At the r²SCAN level, TiSbO4 in P-1, triclinic shows a crystallographic density D_x of 5.55 g/cm3, an energy relative to competing phases of 63 meV atom⁻¹ and an atomization energy per atom of 5.45 eV/atom. According to r²SCAN, Li2Ga2GeS6 in Fdd2, orthorhombic has a crystallographic density D_x of 2.89 g/cm3, an energy relative to competing phases of 32 meV atom⁻¹ and an atomization energy per atom of 3.70 eV/atom.